DFT results

According to r2SCAN, CoCu<sub>3</sub>Al in I4mm, #107 has an electronic density of states near the Fermi level (within about 0.2 eV) of 0.353 states/eV per atom, a spin polarisation of the electronic states near the Fermi level of -22.95 % and a largest local spin magnetic moment μ<sub>spin</sub> of 1.987 μ_B.
At the OFR2 level, MnN in I4/m shows an electronic density of states near the Fermi level (within about 0.2 eV) of 0.699 states/eV per atom.